| Crystal | Case | Method | Remark | Result |
|---|---|---|---|---|
| step in which adsorbed CHCHCHCHC and adsorbed O react to give adsorbed CCHCHCHC and adsorbed OH on Ru(10-11) | - | optB88-vdW//rev-vdW-DF2 | not checked against measurements | surface reaction energy ΔE, each adsorbate in its own cell 0.25 eV |
| the reaction MoO(OH)Cl2* + H* → MoOCl2* + H2O* on Mo(111) | - | RPBE//rev-vdW-DF2 | this method puts whole depositions too far uphill | surface reaction energy ΔE, each adsorbate in its own cell 0.58 eV |
| β-Si3N4(0001) surface terminated with 6.0 OH nm⁻² and 6.0 NH nm⁻² | reaction N-H* + RuCp2 → N-Ru(C5H5)* + CpH (RuCp2 = bis(cyclopentadienyl)ruthenium), 1.50 nm² supercell | r²SCAN+rVV10 | not checked against measurements; a structure isn't fully relaxed; the slab has a lower form | reaction energy to the adsorbed products, relative to the separated reactants 1.87 eV; overall energy change of reaction from isolated reactants to isolated products 2.21 eV; by-product desorption energy 0.34 eV |
| formation of Mo(HCl)NCl* from Mo(NH)Cl2* on the Mo/N-terminated (001) surface of β-Mo2N | - | optB88-vdW//rev-vdW-DF2 | this method puts whole depositions too far uphill | surface reaction energy ΔE, each adsorbate in its own cell 1.82 eV |
| the reaction CH2NCH* → CH2N* + CH* on Si-terminated TaSi2(10-12) | - | optB88-vdW//rev-vdW-DF2 | not checked against measurements; the surface itself rearranges | surface reaction energy ΔE, each adsorbate in its own cell -0.73 eV |
| amorphous HfO2 with 6.7 OH per nm² | reaction Hf(NMe2)4 → HfC8H24N4(H)* (in which the surface's O-H bond parts, with what it took from the surface in brackets; Hf(NMe2)4 = tetrakis(dimethylamido)hafnium) at a full inhibitor layer of iodoethane (bound by EtI → C2H5* + I*; 1.7 per nm²), 1.19 nm² cell | HSE06-D3(BJ)//r²SCAN+rVV10 | not checked against measurements; one patch of a glass that a learned potential made; other bonds change too | reaction energy to the adsorbed products, relative to the separated reactants -2.12 eV |
| amorphous SiO2 with 4.1 OH per nm² | reaction [C4H6O2]H* + RuO4 → [C4H6O2]ORuO2(OH)* at a full inhibitor layer of butanoic acid (bound by nPrCOOH + OH* → C4H7O2* + H2O; 3.4 per nm²), 1.45 nm² cell | HSE06-D3(BJ)//r²SCAN+rVV10 | not checked against measurements; one patch of a glass that a learned potential made; the slab has a lower form | reaction energy to the adsorbed products, relative to the separated reactants -2.12 eV |
| clean TiN(100) surface | reaction WF6 → WF5* + F* at a full inhibitor layer of acetic acid (bound by AcOH → C2H3O2* + ½ H2; 5.6 per nm²), 1.78 nm² supercell | r²SCAN+rVV10 | not checked against measurements; other bonds change too; the inhibitors move aside, over an unknown barrier | reaction energy to the adsorbed products, relative to the separated reactants -0.81 eV |
| Al(N(CH3)2)(acac)* → Al(acac)* + N(CH3)2* on the Al/Ir-terminated IrAl(110) surface | acac: acetylacetonate | r²SCAN+rVV10//rev-vdW-DF2 | this method puts whole depositions too far uphill | surface reaction energy ΔE, each adsorbate in its own cell 0.43 eV |
| bare tungsten(110) | reaction [C2H3O2]* + Mo(C6H6)2 → [C2H3O2]Mo(C6H6)* + C6H6 at a full inhibitor layer of acetic acid (bound by AcOH → C2H3O2* + ½ H2; 7.4 per nm²), less one molecule per cell,, 1.48 nm² supercell | optB88-vdW//r²SCAN+rVV10 | not checked against measurements; a structure isn't fully relaxed | overall energy change of reaction from isolated reactants to isolated products 2.07 eV |
| CH3CH2OH* dissociation to CH3CHOH* + H* on CO/Rh(111) with 9.9 CO species/nm² | surface cell area 1.01 nm² | RPBE//rev-vdW-DF2 | not checked against measurements; includes a transfer of charge that depends on the cell, and is probably overstated | surface reaction energy ΔE, each adsorbate in its own cell -0.44 eV |
| the reaction CH3CCHC* → CH2CCHC* + H* on Co(0001) | - | rev-vdW-DF2 | not checked against measurements | surface reaction energy ΔE, each adsorbate in its own cell -0.03 eV |
| otherwise clean Si(001)-(2×1) surface | reaction GeH2* → Ge* + H2(g) (elimination from an adsorbed fragment; the group's H leaves with one of its own H atoms) bridging neighbouring atoms of two dimers in one row (Si and Si), 2.36 nm² surface cell | HSE06-D3(BJ)//r²SCAN+rVV10 | not checked against measurements; a state with two lone dangling bonds may have a lower, spin-polarized form | reaction energy to the separated products 0.67 eV; ΔE_r to the adsorbed product state, prior to desorption 1.19 eV |
| elementary step SiCl3CH2CHCH2* + * → CH2CHCH2* + SiCl3* on Si-terminated CoSi2(111) | - | rev-vdW-DF2 | not checked against measurements | surface reaction energy ΔE, each adsorbate in its own cell -0.81 eV |
| bare Ir(111) | reaction Me* + H* → CH4 (ligand's removal by adsorbed hydrogen; following CH4 → Me* + H*), 1.02 nm² cell | r²SCAN+rVV10 | not checked against measurements | reaction energy to the separated products 0.26 eV; ΔE_r to the adsorbed product state, prior to desorption 0.07 eV; product desorption energy 0.19 eV |
| CaMgSi2O6 glass | reaction Mg-O + H2O → Mg-OH + H-O of one molecule with one Mg-O bond, at one 2.01 Å bond picked as typical, with the attacked Mg bonded to 6 O, and the leaving O to 1 Si, 2 Mg and 1 Ca at angles of 100°, 110° and 126° to the bond | rev-vdW-DF2 on r²SCAN+rVV10 geometries | the same calculation in r2SCAN+rVV10 missed its lab check on reaction energies; a learned potential made the glass; other bonds change too; the search is unsure in glasses with a metal; the attacked bond doesn't fully break | overall reaction energy from the free gas molecule and guest-free glass to the product (negative if downhill) 1.06 eV |